DFT results

r2SCAN+D3(BJ) run on wolframite-type ScTaO4 in P2/c, As substituting for O (next to 2 Sc and 1 Ta), 1 in 16 finished: net spin magnetic moment per cell = 1 μ_B, maximum atom-resolved spin moment = 0.414 μ_B